DFT results

We ran RPBE//r2SCAN+rVV10 on the reaction F(g) → F(surface) on initially bare TiN(100), after adsorbing 22.4 F per nm² (0.71 nm² cell) (remark: not checked against measurements; a rebuilt layer, which a real surface needn't reach; the slab may be too thin) and found that its integral reaction energy at this coverage, averaged from zero coverage is -4.51 eV.